Simulation summary

La2SnSe in P4/mmm, #123 was studied in GGA-PBEsol, where its stiffness matrix element C13 equals 15.09 GPa, its stiffness matrix element C33 equals 154.5 GPa, its stiffness matrix element C44 equals 20.64 GPa, its Hill-averaged Poisson ratio equals 0.277, its polycrystalline longitudinal elastic wave velocity vl equals 3.983 km s⁻¹ and its transverse sound velocity vt of the polycrystalline aggregate equals 2.214 km s⁻¹. Within HSE, Zr4TiGa in P4/mmm is found to have a near-Fermi-level density of states (DOS, window half-width ≈ 0.2 eV) of 0.836 states/eV per atom. AuCd2AlSe4 in I-42m, #121 was studied in r²SCAN, where its ΔEf equals -0.67 eV atom⁻¹. Within PBEsol+DMFT, VRuPtAu in Pmmm, #47 is found to have a max. long-lived d moment (PM state) of 0.737 Bohr magnetons, a maximum instantaneous local moment of a d shell of 2.003 Bohr magnetons and a mass enhancement m*/m of 1.536. magnesium carbodiimide (MgCN2) in R-3m, #166 was studied in r²SCAN, where its calculated electronic band gap equals 4.25 eV. ordered In0.5Ga0.5S0.5Te0.25Se0.25 in Pm, #6 was studied in GGA-PBEsol, where its directionally averaged hole effective mass (harmonic mean) equals 0.562 m_0, its GH equals 20.76 GPa, its Hill Young's modulus EH equals 50.39 GPa, its frequency of the highest optical mode at Γ in the computed cell equals 336.1 cm^-1, its mixing enthalpy with respect to Pmn21 InGaSSe and Pmn21 InGaSTe equals 6.960 meV per atom and its Hill-averaged Poisson ratio equals 0.213. Within GGA-PBEsol, ordered In0.5Ga0.5N in I-42d, #122 (+0.5% isotropic strain within the (001) plane) is found to have an average volume per atom of 13.3 A^3/atom. Within r²SCAN, Mn2RuSi in F-43m, #216 is found to have a calculated electronic band gap of 0.00 eV.